Relaxed structures from a DFT study of interstitial H in a stack of amorphous Al2O3 between TiN(001) electrodes with 5.2 more O per nm²

They can include metastable forms and reference structures, such as a clean host or a free molecule. Learned potentials proposed many of the starting structures, and made any amorphous part.

A periodic cell (Al68HN65O114Ti65), relaxed in r2SCAN:
313
Lattice="10.79 0 0 0 10.79 0 0.1492 -0.0123 27.499" pbc="T T T"
Ti 8.826 4.154 0.003
N 0.967 0.536 0.131
N 5.146 1.312 0.141
N 9.304 2.173 0.128
N 2.667 2.976 0.145
N 6.804 3.821 0.132
N 0.167 4.607 0.103
Ti 2.305 5.025 0.072
N 4.32 5.458 0.095
N 8.479 6.351 0.107
Ti 10.616 6.843 0.083
Ti 8.062 8.479 0.06
N 7.625 10.462 0.14
N 1.83 7.152 0.235
N 5.937 7.952 0.185
N 10.115 8.838 0.18
N 3.488 9.608 0.197
N 8.876 4.236 2.127
N 9.703 0.099 2.199
Ti 0.97 0.533 2.227
N 3.063 0.908 2.201
Ti 5.138 1.331 2.19
N 7.21 1.747 2.206
Ti 9.301 2.134 2.215
N 0.583 2.573 2.18
Ti 2.68 2.967 2.225
N 4.729 3.394 2.242
Ti 6.767 3.796 2.194
Ti 0.179 4.603 2.197
N 2.246 5.053 2.187
Ti 4.329 5.468 2.239
N 6.384 5.896 2.153
Ti 8.449 6.329 2.192
N 10.542 6.732 2.186
N 3.896 7.544 2.224
Ti 5.924 7.972 2.218
N 8.041 8.402 2.174
N 1.408 9.232 2.22
Ti 3.48 9.626 2.234
N 5.553 10.043 2.2
Ti 7.628 10.479 2.23
Ti 1.859 7.152 2.256
Ti 10.13 8.863 2.256
N 6.856 3.898 4.249
Ti 9.713 0.098 4.334
N 0.989 0.498 4.331
Ti 3.059 0.9 4.346
N 5.093 1.244 4.253
N 9.284 2.159 4.323
Ti 0.575 2.579 4.35
N 2.661 2.988 4.334
Ti 8.892 4.246 4.309
N 0.163 4.655 4.321
Ti 2.227 5.061 4.318
Ti 6.393 5.902 4.314
N 8.466 6.316 4.312
Ti 10.533 6.726 4.299
N 5.97 7.969 4.333
Ti 8.043 8.384 4.301
N 10.116 8.806 4.349
Ti 1.402 9.209 4.336
N 3.474 9.623 4.334
Ti 5.55 10.031 4.343
N 7.632 10.47 4.339
Ti 7.202 1.758 4.359
Ti 4.753 3.38 4.386
N 4.313 5.467 4.351
N 1.821 7.139 4.351
Ti 3.894 7.561 4.371
H 5.968 2.582 5.399
Ti 0.976 0.48 6.442
Ti 5.161 1.331 6.427
Ti 9.311 2.132 6.447
Ti 2.636 2.992 6.446
Ti 0.158 4.673 6.428
Ti 8.482 6.351 6.424
N 10.524 6.729 6.449
Ti 5.995 7.975 6.429
Ti 3.476 9.617 6.428
Ti 7.663 10.437 6.448
N 9.716 0.074 6.471
N 3.068 0.912 6.482
N 7.292 1.687 6.548
N 0.577 2.582 6.493
Ti 6.794 3.813 6.452
N 8.877 4.238 6.473
N 2.219 5.071 6.491
Ti 4.292 5.49 6.486
N 6.391 5.893 6.475
Ti 1.771 7.144 6.466
N 3.894 7.556 6.504
N 8.05 8.387 6.479
Ti 10.111 8.8 6.475
N 1.397 9.213 6.476
N 5.563 10.045 6.473
N 4.648 3.453 6.576
N 1.027 0.5 8.496
N 5.129 1.313 8.491
N 9.322 2.162 8.495
N 2.638 2.97 8.525
N 6.819 3.815 8.495
N 4.31 5.503 8.539
N 8.445 6.339 8.508
N 1.781 7.131 8.491
N 5.998 7.969 8.515
N 10.091 8.8 8.541
N 3.483 9.619 8.503
N 0.136 4.682 8.569
N 7.647 10.446 8.556
Ti 3.057 0.872 8.704
Ti 7.247 1.681 8.689
Ti 0.601 2.567 8.707
Ti 4.657 3.327 8.667
Ti 8.905 4.225 8.662
Ti 6.462 5.94 8.697
Ti 3.92 7.597 8.674
Ti 2.155 5.109 8.764
Ti 1.411 9.185 8.82
Ti 5.542 10.04 8.757
Ti 9.773 0.097 8.897
Ti 8.002 8.443 8.897
Ti 10.43 6.768 8.989
O 7.173 1.94 10.482
O 4.849 3.61 10.521
O 2.495 5.182 10.529
O 6.292 5.596 10.503
O 3.919 7.319 10.543
O 1.571 8.991 10.525
O 10.015 0.17 10.573
O 3.115 0.919 10.613
O 0.578 2.626 10.608
O 8.647 4.136 10.553
O 5.507 9.952 10.552
O 10.116 6.902 10.706
Al 6.766 3.782 10.849
Al 4.407 5.532 10.772
O 7.878 8.521 10.807
Al 10.002 3.46 11.508
Al 2.638 8.102 11.585
Al 1.984 1.907 11.65
Al 4.37 0.151 11.758
Al 9.236 7.959 11.851
Al 6.831 9.639 11.953
Al 7.329 1.48 12.251
O 2.675 3.388 12.261
Al 1.906 5.002 12.303
Al 10.096 0.076 12.405
O 9.092 2.254 12.446
O 3.589 9.389 12.365
O 8.262 10.668 12.371
O 5.977 0.33 12.541
O 6.387 3.11 12.52
O 0.157 4.563 12.474
O 4.474 5.252 12.517
O 10.428 9.088 12.536
O 1.973 6.799 12.554
O 1.032 0.884 12.701
Al 4.496 3.333 12.702
O 4.007 1.495 12.942
O 6.043 8.568 13.23
O 8.608 7.769 13.524
Al 4.393 8.767 13.815
Al 9.295 2.462 14.203
Al 10.415 8.342 14.169
O 10.029 0.55 14.254
O 8.948 4.251 14.317
O 1.919 4.956 14.311
Al 4.823 5.645 14.284
Al 10.776 4.651 14.36
O 10.703 6.551 14.449
Al 1.952 6.862 14.444
O 3.83 7.185 14.394
O 1.465 8.632 14.415
Al 0.972 1.264 14.497
O 4.418 3.873 14.503
O 6.549 6.119 14.508
Al 7.114 7.957 14.527
O 0.173 2.841 14.611
Al 4.034 1.06 14.673
O 2.577 2.006 14.911
O 3.84 10.072 14.924
O 7.993 1.604 15.025
Al 2.806 3.699 15.249
Al 7.817 5.149 15.275
O 7.406 9.707 15.312
Al 8.849 10.702 15.412
O 9.87 9.083 15.692
Al 2.266 9.544 15.652
O 1.33 0.187 15.904
O 5.203 1.492 15.926
Al 6.748 2.283 15.983
O 1.525 6.84 16.215
O 6.082 7.965 16.191
O 6.958 3.984 16.272
O 8.678 6.344 16.311
Al 10.537 6.46 16.281
O 10.699 4.721 16.362
O 4.362 5.546 16.504
O 2.35 3.706 17.003
Al 6.897 9.359 16.974
Al 5.453 6.68 17.171
O 2.788 8.823 17.203
O 8.893 0.113 17.255
Al 0.614 3.64 17.508
Al 9.797 9.249 17.479
Al 1.318 0.699 17.649
O 10.806 1.971 17.565
O 6.956 1.907 17.739
O 3.278 0.876 17.817
Al 5.087 1.432 17.82
Al 1.72 7.435 17.823
Al 3.605 4.693 17.875
O 10.518 7.473 17.852
Al 8.273 6.741 17.998
O 8.141 8.517 17.953
O 0.553 9.895 18.038
O 5.658 10.201 17.99
Al 6.859 3.847 18.145
O 6.733 5.864 18.138
O 4.859 3.341 18.172
Al 4.133 9.246 18.21
Al 9.005 1.681 18.27
O 8.718 3.536 18.369
O 2.357 5.896 18.495
O 4.716 7.59 18.503
O 0.376 3.97 19.319
O 9.181 6.161 19.467
O 1.468 0.725 19.556
Al 3.199 1.024 19.614
O 1.436 7.862 19.632
O 5.025 1.268 19.744
Al 9.449 4.407 19.691
O 4.321 5.274 19.795
Al 0.938 9.795 19.788
O 3.727 9.903 19.814
O 6.617 3.79 19.903
Al 10.443 7.426 19.888
O 9.201 1.237 20.037
Al 4.848 3.369 20.136
Al 5.275 6.89 20.101
O 9.991 9.209 20.084
O 3.061 2.775 20.182
Al 2.759 6.284 20.176
Al 5.642 10.311 20.241
O 6.203 8.523 20.376
Al 1.524 3.48 20.619
Al 8.829 10.341 21.005
O 3.751 7.467 21.093
O 7.098 0.163 21.179
O 1.859 5.144 21.205
O 8.911 3.899 21.32
O 6.543 6.202 21.273
O 1.663 9.783 21.426
Al 6.903 4.388 21.53
Al 9.639 2.123 21.642
O 10.638 6.857 21.634
Al 3.385 9.172 21.611
Al 6.967 7.856 21.81
O 0.558 2.674 21.851
O 5.338 3.462 21.923
O 4.889 10.105 21.932
O 8.483 8.702 22.036
O 9.89 0.33 22.25
Al 0.931 5.765 22.531
Al 6.031 0.408 22.68
Al 0.66 10.452 22.734
Al 9.746 7.798 22.861
O 7.285 4.632 23.279
O 4.718 1.379 23.437
O 9.034 2.45 23.393
O 1.631 0.923 23.521
Al 4.499 3.326 23.532
O 2.756 3.526 23.462
O 6.411 7.742 23.509
O 0.226 8.873 23.491
O 3.036 9.432 23.475
Al 1.241 2.714 23.613
Al 9.012 4.323 23.627
O 0.139 4.571 23.607
O 2.001 6.719 23.569
O 9.014 6.449 23.719
O 4.686 5.286 23.796
O 7.331 10.637 23.797
Al 3.301 0.375 23.98
Al 6.283 5.954 23.962
Al 1.823 8.37 24.213
Al 8.532 1.077 24.428
Al 3.238 5.851 24.554
Al 6.954 9.053 24.626
O 0.689 2.871 25.436
O 4.872 3.312 25.401
O 9.716 0.252 25.454
O 9.198 4.521 25.518
Al 0.335 4.757 25.496
Al 8.75 6.476 25.508
O 3.777 7.283 25.51
O 7.45 1.817 25.603
O 6.906 6.017 25.612
O 8.23 8.294 25.612
O 5.672 9.714 25.608
O 3.251 0.755 25.666
O 2.138 5.085 25.695
O 10.63 6.551 25.749
O 1.574 9.086 25.747
Ti 4.885 3.359 27.105
Ti 9.857 0.1 27.208
Ti 7.338 1.71 27.324
Ti 0.749 2.509 27.266
Ti 3.986 7.532 27.252
Ti 5.647 9.988 27.343
Ti 3.231 0.898 27.374
Ti 6.48 5.907 27.459
Ti 1.561 9.251 27.459

A periodic cell (Al68HN65O114Ti65), relaxed in r2SCAN:
313
Lattice="10.79 0 0 0 10.79 0 0.1492 -0.0123 27.499" pbc="T T T"
Ti 8.816 4.143 0
N 0.965 0.535 0.13
N 5.139 1.313 0.137
N 9.308 2.17 0.126
N 2.66 2.974 0.142
N 6.795 3.819 0.131
N 0.162 4.603 0.104
Ti 2.307 5.026 0.07
N 4.316 5.459 0.089
N 8.477 6.343 0.112
Ti 10.616 6.836 0.082
Ti 8.059 8.481 0.055
N 7.621 10.452 0.127
N 1.83 7.151 0.232
N 5.936 7.949 0.186
N 10.115 8.833 0.178
N 3.487 9.608 0.196
N 8.868 4.227 2.137
N 9.705 0.093 2.198
Ti 0.985 0.528 2.224
N 3.062 0.91 2.197
Ti 5.119 1.346 2.196
N 7.208 1.738 2.177
Ti 9.311 2.129 2.214
N 0.581 2.571 2.18
Ti 2.665 2.962 2.221
N 4.721 3.397 2.225
Ti 6.775 3.811 2.212
Ti 0.157 4.598 2.197
N 2.237 5.053 2.185
Ti 4.334 5.451 2.234
N 6.38 5.89 2.155
Ti 8.439 6.319 2.19
N 10.538 6.729 2.187
N 3.894 7.546 2.224
Ti 5.925 7.956 2.213
N 8.038 8.389 2.169
N 1.409 9.23 2.219
Ti 3.489 9.64 2.227
N 5.548 10.042 2.2
Ti 7.618 10.458 2.221
Ti 1.86 7.159 2.254
Ti 10.12 8.861 2.253
Ti 7.179 1.693 4.224
Ti 9.697 0.105 4.33
N 0.992 0.501 4.323
Ti 3.087 0.901 4.343
N 5.134 1.323 4.312
N 9.286 2.147 4.333
Ti 0.576 2.591 4.34
N 2.656 2.99 4.325
N 6.789 3.81 4.342
Ti 8.866 4.219 4.331
N 0.158 4.647 4.318
Ti 2.235 5.081 4.311
N 4.306 5.48 4.344
Ti 6.375 5.886 4.304
N 8.458 6.307 4.314
Ti 10.546 6.71 4.296
N 1.817 7.141 4.345
N 5.968 7.973 4.326
Ti 8.055 8.4 4.295
N 10.121 8.804 4.345
Ti 1.394 9.196 4.329
N 3.477 9.625 4.33
Ti 5.56 10.047 4.34
N 7.632 10.452 4.326
Ti 4.74 3.399 4.361
Ti 3.874 7.561 4.364
H 7.669 2.41 5.936
Ti 1.026 0.465 6.439
Ti 5.082 1.315 6.415
Ti 2.626 2.987 6.432
Ti 0.154 4.689 6.425
Ti 8.493 6.37 6.428
N 10.527 6.734 6.449
Ti 5.993 7.959 6.423
Ti 3.483 9.628 6.427
Ti 7.657 10.384 6.425
N 9.727 0.074 6.466
N 3.066 0.907 6.491
N 7.193 1.691 6.514
Ti 9.494 2.113 6.468
N 0.614 2.585 6.502
N 4.719 3.414 6.498
Ti 6.734 4.002 6.486
N 8.873 4.233 6.488
N 2.222 5.074 6.485
Ti 4.276 5.494 6.47
N 6.381 5.938 6.489
Ti 1.774 7.151 6.453
N 3.89 7.562 6.5
N 8.055 8.39 6.48
Ti 10.116 8.809 6.464
N 1.406 9.207 6.473
N 5.565 10.047 6.468
N 1.039 0.505 8.501
N 5.14 1.324 8.488
N 9.33 2.16 8.483
N 2.655 2.977 8.523
N 6.81 3.826 8.499
N 4.311 5.501 8.53
N 8.446 6.353 8.514
N 1.784 7.136 8.494
N 5.999 7.978 8.518
N 10.096 8.807 8.541
N 3.488 9.621 8.505
N 7.647 10.463 8.537
Ti 8.91 4.227 8.638
N 0.142 4.685 8.573
Ti 3.069 0.872 8.709
Ti 7.23 1.678 8.72
Ti 0.627 2.575 8.728
Ti 4.666 3.342 8.659
Ti 6.463 5.975 8.724
Ti 3.907 7.598 8.67
Ti 5.548 10.037 8.749
Ti 2.161 5.118 8.761
Ti 1.412 9.185 8.823
Ti 9.781 0.102 8.892
Ti 8.015 8.455 8.892
Ti 10.44 6.772 8.993
O 7.18 1.938 10.487
O 4.856 3.615 10.512
O 8.644 4.133 10.546
O 2.497 5.184 10.53
O 6.289 5.61 10.518
O 3.92 7.321 10.542
O 1.573 8.996 10.529
O 10.013 0.178 10.57
O 3.123 0.922 10.617
O 0.584 2.629 10.619
O 5.515 9.964 10.55
O 10.122 6.905 10.71
Al 6.771 3.798 10.85
Al 4.4 5.535 10.777
O 7.885 8.532 10.803
Al 9.998 3.468 11.506
Al 2.641 8.105 11.585
Al 1.996 1.906 11.662
Al 4.376 0.153 11.758
Al 9.239 7.964 11.85
Al 6.834 9.645 11.952
Al 7.332 1.485 12.27
O 2.679 3.393 12.264
Al 1.906 5.005 12.302
Al 10.098 0.08 12.403
O 9.092 2.26 12.447
O 3.595 9.39 12.364
O 8.265 10.674 12.375
O 5.98 0.335 12.546
O 6.387 3.114 12.516
O 0.156 4.567 12.474
O 4.476 5.252 12.521
O 10.429 9.093 12.536
O 1.976 6.801 12.555
O 1.035 0.884 12.704
Al 4.497 3.336 12.709
O 4.005 1.497 12.942
O 6.046 8.571 13.228
O 8.61 7.771 13.521
Al 4.396 8.768 13.815
Al 9.298 2.464 14.205
Al 10.416 8.343 14.169
O 10.029 0.556 14.254
O 8.95 4.253 14.318
O 1.92 4.958 14.311
Al 4.824 5.646 14.292
Al 10.777 4.653 14.36
O 10.704 6.553 14.449
Al 1.953 6.864 14.444
O 3.832 7.188 14.393
O 1.466 8.634 14.414
Al 0.972 1.265 14.5
O 4.42 3.872 14.507
O 6.551 6.12 14.508
Al 7.116 7.959 14.525
O 0.176 2.844 14.611
Al 4.034 1.06 14.674
O 2.578 2.008 14.912
O 3.841 10.073 14.924
O 7.987 1.607 15.013
Al 2.805 3.7 15.251
Al 7.818 5.15 15.276
O 7.405 9.709 15.311
Al 8.849 10.703 15.41
O 9.87 9.086 15.691
Al 2.267 9.544 15.652
O 1.331 0.187 15.905
O 5.204 1.491 15.925
Al 6.748 2.283 15.983
O 1.525 6.843 16.215
O 6.082 7.967 16.189
O 6.96 3.984 16.271
O 8.68 6.346 16.311
Al 10.538 6.462 16.281
O 10.7 4.723 16.362
O 4.365 5.548 16.502
O 2.351 3.709 17.004
Al 6.897 9.361 16.973
Al 5.455 6.682 17.17
O 2.788 8.824 17.204
O 8.893 0.116 17.252
Al 0.614 3.642 17.51
Al 9.797 9.25 17.478
O 10.807 1.972 17.565
Al 1.319 0.7 17.651
O 6.957 1.908 17.738
O 3.278 0.877 17.817
Al 5.087 1.433 17.82
Al 1.719 7.437 17.824
Al 3.607 4.695 17.875
O 10.517 7.475 17.851
Al 8.275 6.743 17.999
O 8.141 8.518 17.952
O 0.552 9.896 18.038
O 5.658 10.202 17.991
Al 6.86 3.848 18.145
O 6.734 5.866 18.137
O 4.86 3.342 18.17
Al 4.134 9.247 18.211
Al 9.006 1.682 18.271
O 8.719 3.538 18.369
O 2.358 5.898 18.494
O 4.718 7.59 18.502
O 0.375 3.971 19.319
O 9.181 6.162 19.467
O 1.468 0.725 19.556
Al 3.2 1.024 19.615
O 1.435 7.862 19.633
O 5.026 1.269 19.744
Al 9.449 4.407 19.693
O 4.321 5.273 19.792
Al 0.937 9.795 19.789
O 3.727 9.903 19.814
O 6.618 3.79 19.902
Al 10.443 7.427 19.891
O 9.201 1.238 20.036
Al 4.848 3.368 20.135
Al 5.275 6.89 20.101
O 9.989 9.209 20.084
O 3.061 2.775 20.181
Al 2.759 6.284 20.176
Al 5.643 10.311 20.242
O 6.204 8.523 20.376
Al 1.524 3.48 20.62
Al 8.828 10.34 21.007
O 3.751 7.467 21.092
O 7.098 0.162 21.18
O 1.858 5.144 21.204
O 8.911 3.9 21.322
O 6.543 6.202 21.271
O 1.663 9.782 21.425
Al 6.901 4.388 21.53
Al 9.638 2.12 21.644
O 10.636 6.855 21.635
Al 3.385 9.171 21.611
Al 6.968 7.855 21.81
O 0.557 2.674 21.851
O 5.337 3.462 21.921
O 4.89 10.104 21.932
O 8.484 8.701 22.038
O 9.893 0.328 22.247
Al 0.928 5.763 22.53
Al 6.031 0.407 22.68
Al 0.661 10.449 22.735
Al 9.745 7.796 22.865
O 7.282 4.631 23.278
O 4.717 1.379 23.434
O 9.029 2.447 23.393
O 1.633 0.922 23.517
Al 4.498 3.325 23.532
O 2.755 3.53 23.462
O 6.41 7.74 23.508
O 0.227 8.87 23.491
O 3.037 9.43 23.473
Al 1.242 2.712 23.612
Al 9.009 4.32 23.625
O 0.135 4.57 23.607
O 1.998 6.715 23.567
O 9.011 6.446 23.72
O 4.684 5.285 23.793
O 7.33 10.636 23.799
Al 3.302 0.373 23.977
Al 6.281 5.953 23.963
Al 1.827 8.365 24.213
Al 8.525 1.079 24.437
Al 3.233 5.844 24.551
Al 6.952 9.051 24.626
O 0.686 2.868 25.432
O 4.868 3.312 25.399
O 9.716 0.25 25.451
O 9.194 4.516 25.518
Al 0.331 4.754 25.496
Al 8.746 6.47 25.508
O 3.769 7.281 25.504
O 7.449 1.816 25.614
O 6.903 6.015 25.613
O 8.229 8.289 25.61
O 5.667 9.709 25.605
O 3.247 0.754 25.662
O 2.132 5.083 25.695
O 10.625 6.548 25.75
O 1.573 9.087 25.744
Ti 4.886 3.355 27.105
Ti 9.855 0.098 27.204
Ti 3.984 7.531 27.246
Ti 7.328 1.709 27.34
Ti 0.746 2.508 27.262
Ti 5.649 9.99 27.34
Ti 3.233 0.899 27.369
Ti 6.476 5.894 27.461
Ti 1.556 9.246 27.456

A periodic cell (Al68HN65O114Ti65), relaxed in r2SCAN:
313
Lattice="10.79 0 0 0 10.79 0 0.1492 -0.0123 27.499" pbc="T T T"
N 0.97 0.538 0.126
N 5.149 1.317 0.147
N 9.307 2.18 0.121
N 2.663 2.978 0.138
N 6.799 3.823 0.129
N 0.161 4.61 0.102
Ti 2.304 5.03 0.068
N 4.317 5.466 0.086
N 8.478 6.347 0.108
Ti 10.614 6.844 0.08
Ti 8.058 8.478 0.061
N 7.62 10.463 0.138
N 1.83 7.155 0.232
N 5.936 7.955 0.184
N 10.115 8.839 0.176
N 3.49 9.612 0.199
N 8.867 4.229 2.138
N 9.707 0.094 2.189
Ti 0.987 0.529 2.224
N 3.073 0.913 2.203
Ti 5.137 1.339 2.206
N 7.215 1.749 2.208
Ti 9.304 2.126 2.192
N 0.585 2.573 2.173
Ti 2.681 2.971 2.218
N 4.722 3.4 2.216
Ti 6.755 3.796 2.191
Ti 0.176 4.607 2.193
N 2.24 5.058 2.182
Ti 4.315 5.471 2.233
N 6.379 5.9 2.153
Ti 8.448 6.329 2.191
N 10.539 6.732 2.184
N 3.895 7.553 2.223
Ti 5.926 7.985 2.218
N 8.038 8.401 2.172
N 1.41 9.233 2.218
Ti 3.489 9.635 2.233
N 5.553 10.053 2.206
Ti 7.626 10.479 2.227
Ti 1.853 7.161 2.253
Ti 10.126 8.849 2.251
N 9.373 2.108 4.242
N 6.72 3.877 4.247
Ti 9.715 0.082 4.327
N 0.993 0.497 4.323
N 5.15 1.33 4.328
Ti 0.593 2.573 4.343
N 2.653 2.99 4.329
Ti 8.861 4.227 4.334
N 0.153 4.652 4.321
Ti 2.235 5.063 4.311
N 4.306 5.483 4.34
Ti 6.382 5.904 4.314
N 8.461 6.304 4.317
Ti 10.527 6.734 4.297
N 1.818 7.14 4.348
N 5.967 7.972 4.332
Ti 8.043 8.385 4.298
N 10.123 8.807 4.349
Ti 1.408 9.217 4.334
N 3.48 9.633 4.336
Ti 5.556 10.041 4.347
N 7.63 10.474 4.336
Ti 3.062 0.912 4.351
Ti 7.236 1.773 4.363
Ti 4.715 3.405 4.358
Ti 3.89 7.558 4.367
H 8.052 2.994 5.384
Ti 0.987 0.484 6.435
Ti 5.144 1.303 6.439
Ti 9.287 2.154 6.432
Ti 2.641 2.989 6.431
Ti 6.825 3.811 6.446
Ti 0.159 4.685 6.436
Ti 8.491 6.353 6.439
Ti 5.999 7.986 6.428
Ti 3.474 9.618 6.433
Ti 7.648 10.443 6.449
N 9.706 0.085 6.455
N 3.062 0.907 6.487
N 0.57 2.585 6.485
N 4.729 3.4 6.491
N 2.228 5.07 6.483
Ti 4.294 5.487 6.463
N 6.396 5.896 6.47
N 10.53 6.74 6.451
Ti 1.775 7.147 6.463
N 3.897 7.555 6.5
N 8.048 8.393 6.478
Ti 10.106 8.799 6.475
N 1.394 9.214 6.475
N 5.555 10.034 6.481
N 7.175 1.661 6.552
N 8.927 4.318 6.553
N 1.022 0.504 8.494
N 5.12 1.314 8.504
N 9.316 2.16 8.478
N 2.647 2.973 8.511
N 6.812 3.812 8.493
N 4.315 5.491 8.521
N 8.444 6.355 8.52
N 1.788 7.131 8.489
N 5.996 7.967 8.515
N 10.091 8.805 8.54
N 3.481 9.617 8.503
N 0.149 4.687 8.578
N 7.642 10.448 8.555
Ti 3.058 0.881 8.705
Ti 7.231 1.682 8.688
Ti 0.601 2.565 8.697
Ti 4.673 3.337 8.659
Ti 8.911 4.235 8.66
Ti 6.458 5.941 8.693
Ti 3.915 7.587 8.667
Ti 2.165 5.102 8.762
Ti 1.409 9.191 8.818
Ti 5.537 10.033 8.761
Ti 9.768 0.103 8.894
Ti 8.002 8.443 8.9
Ti 10.437 6.773 8.995
O 7.175 1.939 10.482
O 4.85 3.607 10.506
O 2.502 5.176 10.528
O 6.287 5.595 10.5
O 3.92 7.313 10.539
O 1.57 8.988 10.523
O 10.011 0.173 10.57
O 3.112 0.92 10.616
O 0.575 2.627 10.602
O 8.643 4.137 10.56
O 5.503 9.946 10.556
O 10.122 6.905 10.712
Al 6.769 3.781 10.847
Al 4.409 5.528 10.777
O 7.878 8.52 10.809
Al 10 3.46 11.506
Al 1.976 1.908 11.644
Al 2.64 8.099 11.581
Al 4.368 0.151 11.76
Al 9.236 7.96 11.854
Al 6.83 9.638 11.953
Al 7.329 1.479 12.249
O 2.676 3.383 12.261
Al 1.909 4.998 12.302
Al 10.094 0.078 12.403
O 9.092 2.252 12.447
O 3.588 9.386 12.365
O 8.262 10.667 12.373
O 5.978 0.33 12.536
O 6.384 3.109 12.517
O 0.159 4.559 12.474
O 4.475 5.244 12.521
O 10.428 9.089 12.537
O 1.976 6.795 12.552
O 1.03 0.886 12.7
Al 4.496 3.327 12.712
O 4.011 1.492 12.951
O 6.043 8.568 13.232
O 8.609 7.769 13.526
Al 4.391 8.765 13.815
Al 9.295 2.46 14.203
Al 10.415 8.342 14.17
O 10.029 0.55 14.254
O 8.949 4.25 14.317
O 1.919 4.954 14.31
Al 4.823 5.642 14.291
Al 10.777 4.649 14.359
O 10.704 6.55 14.448
Al 1.952 6.86 14.443
O 3.83 7.183 14.393
O 1.466 8.63 14.414
Al 0.972 1.262 14.496
O 4.417 3.869 14.509
O 6.549 6.118 14.511
Al 7.114 7.957 14.529
O 0.174 2.841 14.612
Al 4.033 1.058 14.679
O 2.576 2.004 14.915
O 3.84 10.069 14.926
O 7.994 1.604 15.026
Al 2.803 3.696 15.252
Al 7.818 5.148 15.276
O 7.406 9.707 15.315
Al 8.85 10.702 15.414
O 9.871 9.083 15.694
Al 2.265 9.541 15.652
O 1.33 0.185 15.904
O 5.205 1.488 15.93
Al 6.749 2.281 15.986
O 1.525 6.839 16.215
O 6.083 7.965 16.194
O 6.96 3.982 16.274
O 8.68 6.342 16.312
Al 10.538 6.459 16.281
O 10.7 4.72 16.362
O 4.364 5.547 16.503
O 2.35 3.706 17.005
Al 6.9 9.359 16.977
Al 5.455 6.68 17.172
O 2.789 8.821 17.203
O 8.893 0.112 17.257
Al 0.613 3.64 17.51
Al 9.799 9.248 17.481
Al 1.319 0.699 17.65
O 10.806 1.97 17.566
O 6.957 1.907 17.742
O 3.279 0.875 17.818
Al 5.087 1.433 17.823
Al 1.721 7.434 17.823
Al 3.606 4.693 17.875
O 10.52 7.472 17.853
Al 8.275 6.74 18
O 8.143 8.515 17.955
O 0.555 9.894 18.038
O 5.661 10.199 17.998
Al 6.861 3.847 18.147
O 6.734 5.864 18.14
O 4.86 3.342 18.172
Al 4.134 9.245 18.212
Al 9.006 1.681 18.273
O 8.719 3.537 18.372
O 2.359 5.895 18.495
O 4.716 7.588 18.504
O 0.376 3.97 19.32
O 9.181 6.162 19.469
O 1.468 0.725 19.557
Al 3.2 1.023 19.616
O 1.438 7.861 19.633
O 5.025 1.269 19.746
Al 9.45 4.408 19.695
O 4.322 5.273 19.796
Al 0.94 9.794 19.789
O 3.726 9.902 19.814
O 6.619 3.789 19.905
Al 10.444 7.427 19.889
O 9.203 1.239 20.039
Al 4.848 3.37 20.137
Al 5.276 6.89 20.103
O 9.992 9.209 20.084
O 3.061 2.774 20.183
Al 2.76 6.285 20.176
Al 5.645 10.31 20.237
O 6.205 8.522 20.376
Al 1.526 3.481 20.62
Al 8.831 10.341 21.006
O 3.752 7.467 21.094
O 7.1 0.162 21.177
O 1.86 5.144 21.204
O 8.915 3.903 21.326
O 6.544 6.202 21.275
O 1.665 9.782 21.427
Al 6.9 4.389 21.531
Al 9.641 2.121 21.644
O 10.639 6.858 21.634
Al 3.388 9.172 21.612
Al 6.969 7.857 21.811
O 0.56 2.674 21.853
O 5.337 3.463 21.923
O 4.892 10.104 21.93
O 8.485 8.703 22.037
O 9.893 0.328 22.251
Al 0.932 5.767 22.529
Al 6.032 0.409 22.677
Al 0.663 10.45 22.736
Al 9.747 7.799 22.862
O 7.283 4.631 23.279
O 4.72 1.379 23.435
O 9.034 2.45 23.392
O 1.634 0.922 23.522
Al 4.5 3.326 23.534
O 2.757 3.528 23.463
O 6.411 7.744 23.509
O 0.229 8.872 23.493
O 3.04 9.433 23.474
Al 1.245 2.712 23.613
Al 9.012 4.324 23.617
O 0.137 4.575 23.605
O 2.002 6.719 23.566
O 9.011 6.449 23.716
O 4.686 5.287 23.796
O 7.331 10.638 23.796
Al 3.305 0.375 23.98
Al 6.283 5.956 23.961
Al 1.83 8.368 24.215
Al 8.531 1.078 24.428
Al 3.237 5.851 24.552
Al 6.954 9.055 24.626
O 0.688 2.873 25.431
O 4.872 3.313 25.401
O 9.715 0.252 25.453
O 9.195 4.52 25.514
Al 0.334 4.759 25.491
Al 8.748 6.48 25.503
O 3.77 7.29 25.504
O 7.45 1.819 25.603
O 6.906 6.019 25.611
O 8.23 8.295 25.61
O 5.672 9.717 25.608
O 3.257 0.757 25.666
O 2.135 5.088 25.692
O 10.626 6.553 25.746
O 1.576 9.092 25.745
Ti 4.885 3.362 27.107
Ti 9.859 0.096 27.207
Ti 3.984 7.537 27.247
Ti 7.33 1.711 27.324
Ti 0.753 2.508 27.261
Ti 5.651 9.993 27.343
Ti 3.237 0.902 27.373
Ti 8.97 4.148 27.488
Ti 6.472 5.912 27.457
Ti 1.56 9.255 27.457
